DFT results

At the DFT-r2SCAN level, K2TlRh3F12 in R-3m shows an average net Bader charge per K atom of 0.93 e, an average net Bader charge per Tl atom of 0.90 e, an average net Bader charge per Rh atom of 1.69 e and an average net Bader charge per F atom of -0.65 e.

According to DFT-r2SCAN, Zr3Pd4P4 in Immm has an average net Bader charge per Zr atom of 1.71 e, an average net Bader charge per Pd atom of -0.34 e and an average net Bader charge per P atom of -0.94 e.

At the DFT-r2SCAN level, langbeinite-type K2Zn2Be3F12 shows an average net Bader charge per K atom of 0.92 e, an average net Bader charge per Zn atom of 1.55 e, an average net Bader charge per Be atom of 1.78 e and an average net Bader charge per F atom of -0.86 e.

According to r2SCAN+rVV10, Ba3Mg2Bi2Sb2 in C2/m has an average net Bader charge per Ba atom of 1.29 e, an average net Bader charge per Mg atom of 1.48 e, an average net Bader charge per Bi atom of -2.05 e and an average net Bader charge per Sb atom of -1.37 e.